Simulation summary

formula  case  functional  remark  result
gaseous SiHFClBr⁻  doublet, anion of: bromochlorofluorosilane  ωB97X-D3(BJ)  -  Si-H distance 1.492 Å; Si-F distance 1.631 Å; Si-Cl distance 2.243 Å; Si-Br distance 2.489 Å; Br-Si-Cl angle 162 degrees; Br-Si-F angle 95 degrees
the second transition state in the aqueous cleavage of the Si-H bond of Si(OSiH3)3-H (a cluster model of silicon's native oxide) by HF with acetic acid  3 further explicit waters, etchant at 1 mol/L, its parts already together, associative path; at this point: Si-H breaks and H transfer  B3LYP-D4/C-PCM  -  Si-H distance (bond to the leaving group) 1.824 Å; magnitude of the imaginary frequency 852 cm-1
gaseous SiH(NH2)3  name: triaminosilane  ωB97X-D3(BJ)  -  Si-H distance (center to ligand) 1.488 Å; Si-N distance (center to ligand) 1.719 Å; smallest H-Si-N angle 104 degrees; largest H-Si-N angle 120 degrees; smallest N-Si-N angle 104 degrees; largest N-Si-N angle 122 degrees
gaseous SiH(SiH3)2  name: hydridobis(silyl)silicon  ωB97X-D3(BJ)  -  Si-H distance (center to ligand) 1.488 Å; Si-Si distance (center to ligand) 2.313 Å; H-Si-Si angle (at the central atom) 113 degrees; Si-Si-Si angle (at the central atom) 117 degrees
third transition state in the aqueous cleavage of the Si-H bond of Si(SiH3)F2-H (a cluster model of silicon) by HF2⁻  3 further explicit waters, etchant at 1 mol/L, associative path; at this point: Si-H breaks and H transfer  B3LYP-D4/C-PCM  -  Si-H distance (bond to the leaving group) 1.681 Å; magnitude of the imaginary frequency 901 cm-1
the second transition state in the aqueous cleavage of the Si-H bond of Si(BH3⁻)(SiH3)(OH)-H (a cluster model of silicon with boron) by OH⁻  3 further explicit waters, etchant at 1 mol/L, associative path; at this point: Si-H breaks  B3LYP-D4/C-PCM  continuum solvation is poor at so high a charge  Si-H distance (bond to the leaving group) 2.151 Å; magnitude of the imaginary frequency 232 cm-1
gas-phase reaction of Pt(PF3)3 with SiH4 giving the oxidative-addition product PtH(SiH3)(PF3)3  -  ωB97X-D3(BJ)  -  Si-H distance (broken bond, in the product) 4.07 Å; Si-H Mayer bond order (broken bond, in the product) 0.13; Pt-Si distance (new bond in the product) 2.44 Å; Pt-Si Mayer bond order (new bond in the product) 0.61; Pt-H distance (new bond in the product) 1.63 Å; Pt-H Mayer bond order (new bond in the product) 0.72
gaseous SiH3(nPr)  -  PBE0-D3(BJ)  -  Si-H distance (centre to ligand) 1.489 Å; Si-C distance (centre to ligand) 1.875 Å; intrinsic atomic orbital charge on the central Si 0.64 e; Bader charge on the central Si 2.71 e
the transition state of the gas-phase ligand exchange SiH2Cl2 + SiH3N(CH3)2 → SiHCl2N(CH3)2 + SiH4  singlet path  ωB97X-D3(BJ)  -  Si-H distance (forming bond) 1.65 Å; Si-H Mayer bond order (forming bond) 0.54
gaseous SiH2I2  -  PBE0-D3(BJ)  -  Si-H distance (centre to ligand) 1.477 Å; Si-I distance (centre to ligand) 2.431 Å; intrinsic atomic orbital charge on the central Si 0.50 e; Bader charge on the central Si 2.46 e
the reactant complex of the gas-phase protolysis SiH2Cl2 + (CH3)2NNH2 → SiHCl2NHN(CH3)2 + H2  singlet  ωB97X-D3(BJ)  -  Si-H distance (bond that the reaction breaks) 1.48 Å; Si-H Mayer bond order (bond that the reaction breaks) 0.90; H-N distance (bond that the reaction breaks) 1.02 Å; H-N Mayer bond order (bond that the reaction breaks) 0.98; Si-N distance (bond that the reaction forms) 2.30 Å; Si-N Mayer bond order (bond that the reaction forms) 0.35
first-order saddle point on the gas-phase ligand-exchange pathway from SiH2I2 + SiH3N(CH3)2 to SiHI2N(CH3)2 + SiH4  singlet path  ωB97X-D3(BJ)  -  Si-H distance (breaking bond) 1.77 Å; Si-H Mayer bond order (breaking bond) 0.41; Si-N distance (breaking bond) 1.99 Å; Si-N Mayer bond order (breaking bond) 0.57; Si-N distance (forming bond) 1.82 Å; Si-N Mayer bond order (forming bond) 0.84
ligand redistribution SiHCl3(g) + AlCl3(g) → SiCl4(g) + AlHCl2(g)  -  ωB97X-D3(BJ)  -  Si-H distance (reacting bond in the first reactant) 1.47 Å; Si-H Mayer bond order (reacting bond in the first reactant) 0.94; Hirshfeld charge on the Si in the first reactant 0.35 e; Al-Cl distance (reacting bond in the second reactant) 2.07 Å; Al-Cl Mayer bond order (reacting bond in the second reactant) 1.27; Hirshfeld charge on the Al in the second reactant 0.54 e
gas-phase abstraction reaction of Br atoms with SiH4 to give SiH3 and HBr  -  ωB97X-D3(BJ)  -  Si-H distance (reacting bond in the first reactant) 1.48 Å; Si-H Mayer bond order (reacting bond in the first reactant) 0.96; Hirshfeld charge on the Si in the first reactant 0.29 e
the intermediate in the aqueous cleavage of the Si-H bond of SiH(SiH3)2-H (a cluster model of silicon) by HF2⁻  2 further explicit waters, etchant at 1 mol/L, associative path; at this point: adduct  B3LYP-D4/C-PCM  -  Si-H distance (bond to the leaving group) 1.566 Å; Si-F distance (new bond) 1.954 Å; angle between the new bond and the bond to the leaving group 178 degrees
gaseous SiHFClBr⁺  doublet, cation of: bromochlorofluorosilane  ωB97X-D3(BJ)  -  Si-H distance 1.456 Å; Si-F distance 1.554 Å; Si-Cl distance 2.030 Å; Si-Br distance 2.277 Å; Br-Si-Cl angle 83 degrees; Br-Si-F angle 110 degrees